First-principles data

We ran DD-RSH-CAM on a sulfur substitutional on oxygen in cubic lanthanum oxide (Ia$\bar{3}$, no. 206) (remark: r2SCAN misplaces the host's 4f levels; an unsure finite-size correction; the host's gap may be too wide) and found that its ε(+2/+6) − E$_v$ is 2.39 eV and its E$_c$ − ε(+2/+6) is 3.82 eV.
We ran HSE06 on the lutetium-carbon pair ($\mathrm{Lu_{Hf}}$–$\mathrm{C_{O}}$) in m-hafnium oxide (charge 0, spin 1/2, on the O site with 3 Hf at a mean 2.08 Å, about C1 symmetry, nucleus: Lu with 6 O at 2.15 to 2.33 Å, part of the defect, 2.86 Å from the atom with the most spin) and found that its net spin within the atom's Voronoi cell is 0.001 electrons and its f-electron spin density integrated over the atomic PAW sphere is 0.001 electrons.
We ran HSE06 ΔSCF on r2SCAN+rVV10 geometries on a C atom (in C6H14N; bonded to 3 H and C; C-C 1.54 Å; one of 2 alike) of the adsorbed product of the step SiH3(NiPr2) → SiH3* + NiPr2* on clean AlN(10$\bar{1}$0) (areal coverage of 1.08 per square nanometer) (remark: its lab check passed, but had no case like this; the product may have lower forms) and found that its C 1s core ionization energy (relative to the vacuum level of the surface with no adsorbate, calibrated using one experimental peak) is 289.81 eV.
When an extra Y atom in amorphous Ti38B25N37 (relaxed from the largest voids, mean over sites) is calculated with r2SCAN (remark: this method missed its lab check; a learned potential made the glass; other atoms move most in some hops; single hops understate the barrier to diffusion), the E$_m$ of the easiest single hop is 2.91 eV and the E$_{sol}$(TS) of the lowest-barrier hop, ref. bulk Y is 1.78 eV.
We ran PW6B95-D3(BJ)//ωB97X-D3(BJ) on the gas-phase reaction Ti(CH$_3$O)Cl$_3$ + CH$_3$OH → Ti(CH$_3$O)$_2$Cl$_2$ + HCl (remark: the same calculation in ωB97M-V missed its lab check on transition metals' reaction enthalpies) and found that its molar reaction enthalpy Δ$_r$H at T = 298 K is 2.4 kJ/mol.
We ran r2SCAN on the titanium-magnesium pair ($\mathrm{Ti_{Zr}}$–$\mathrm{Mg_{Zr}}$) in m-zirconia (global-minimum configuration found for each charge state) (remark: not checked against measurements) and found that its lowest principal value of the elastic dipole tensor for q = -2, E$_F$ = E$_{VBM}$ (positive = expansive) is -11.9 eV, its intermediate principal value of the elastic dipole tensor (positive = expansive) for charge state -2, Fermi level at the VBM is -5.3 eV and its largest elastic dipole eigenvalue at charge -2, Fermi energy at the valence-band maximum (positive if the lattice expands) is 0.1 eV.
We ran binary-encounter-Bethe (BEB) theory on G0W0 levels//ωB97X-D3(BJ) on gaseous Sb(CF3)Cl2 (name: dichloro(trifluoromethyl)antimony) (remark: not checked against measurements) and found that its total ionisation cross section σ$_{ion}$ for 100 eV electrons is 15.1 Å², its total ionisation cross section σ$_{ion}$ for 200 eV electrons is 12.4 Å², its total ionisation cross section σ$_{ion}$ for 500 eV electrons is 7.51 Å² and its total ionisation cross section σ$_{ion}$ for 1000 eV electrons is 4.62 Å².
We ran BEEF-vdW on rev-vdW-DF2 geometries on an ordered monolayer of the thiol C7H8S (R-SH → RS* + H*, R = benzyl, H* on a surface anion) on clean GaN(10$\bar{1}$0) surface (4.06 molecules/nm², 2 per cell) (remark: this kind of calculation missed its lab check; such changes were mostly too negative) and found that its work function shift relative to the uncoated surface, from the vacuum potential step in the absence of band bending is -0.77 eV.
When an In atom (bonded to 6 O at 2.10 to 2.30 Å) in amorphous ternary oxide containing indium and gallium in a mole ratio of 2 to 1 (pristine, quenched model 6) is calculated with LAK on r2SCAN geometries (remark: such values missed their lab check, which had only other elements; a learned potential made the glass), the ¹¹⁵In nuclear quadrupole coupling constant (C_Q) is 175 MHz.
We ran harmonic transition-state theory on r2SCAN+rVV10//rev-vdW-DF2 on the loss of one Br atom from adsorbed SiH$_2$Br$_2$ to the Mo(321) surface, leaving SiH$_2$Br* and Br* (remark: the same calculation in rev-vdW-DF2 missed its lab check on barriers; it probably has a faster way to split; the saddle is mainly another motion than the bond's breaking; further bonds break past the saddle) and found that its log10 of the rate constant of the forward reaction in s⁻¹ at 200 °C is 12.5, its log10 of the rate constant of the forward reaction in s⁻¹ at 300 °C is 12.5, its log10 of the rate constant of the forward reaction in s⁻¹ at 400 °C is 12.5, its log₁₀(k_−1/s⁻¹), reverse step, per site with θ = 1 for each reacting adsorbate, T = 300 °C is -19.3 and its log10 of the probability of reaction per surface impingement from the gas at 300 °C is 0.0.
We ran r2SCAN on the vacancy-nitrogen pair ($\mathrm{V_{Se}}$–$\mathrm{N_{Se}}$) in zinc blende ZnSe (F$\bar{4}$3m, no. 216) (charge -1, Cs symmetry, atom: the defect's N, with 4 Zn as neighbours) (remark: the structure may be metastable in r2SCAN) and found that its maximum eigenvalue of the atom's 3×3 on-site Hessian block (all other atoms frozen) is 16.6 eV/Å², its middle eigenvalue of the on-site force-constant matrix with all other atoms held fixed is 13.5 eV/Å² and its smallest eigenvalue of the on-site force-constant matrix with all other atoms held fixed is 12.3 eV/Å².
We ran HSE06 on C substituting for O, with F added, near the a-HfO$_2$/a-InGaZnO$_4$ interface (3.1 Å from interface 1 on the amorphous InGaZnO$_4$ side) (remark: one site in one model; includes a wider rearrangement of the stack; an unsure charge correction; not checked against measurements) and found that its passivation reaction energy at the midgap Fermi level of amorphous InGaZnO$_4$, chemical potential set by F$_2$ molecules (negative if exothermic) is -2.06 eV and its passivation reaction energy with HF as source and 1/2 H$_2$ as by-product, E$_F$ at mid-gap of amorphous InGaZnO$_4$ (negative if exothermic) is 0.84 eV.